Computed values

Task: estimate the PBEsol + Landauer transport result for Mg at the Σ5 (310)[001] symmetric tilt grain boundary in fcc Ir (substituting for Ir, 1.07 solute atoms per nm²) (remark: the same calculation in r2SCAN missed its lab check on pure metals' clean boundaries; may not be converged).
Answer: solute-induced increase in specific grain boundary resistance -0.028 fΩ m², specific resistance (resistance × area) 0.756 fΩ m², ⟨R⟩, average electron reflection probability 60.9 % and Landauer conductance per unit area 0.8050 ×10¹⁵ S/m²